Simulation summary

crystal, symmetry, system, theory, remark, result
VCoPt14, P4/mmm, "neutral Co-on-Pt antisite (site 3 of 5), 32-atom cell", DFT (PBEsol), doubtful, total magnetic moment per cell 8.863 μ_B
(010)-oriented CsK2Br3 surface, Immm, 6.9 Å film, TASK, doubtful, theoretical energy gap 6.2 eV
(001)-oriented Au3O4 surface, P21/c, 8.1 Å film, SevenNet-l3i5 (machine-learned potential), -, surface energy σ 0.7 J/m^2
Ni3Cu4, I4/mmm, "Vac_Ni^0 defect (next to 4 Cu and 8 Ni), 35-atom cell", r2SCAN+rVV10, doubtful, spin polarisation near the Fermi level -39.11 %; total magnetic moment per cell 6.135 μ_B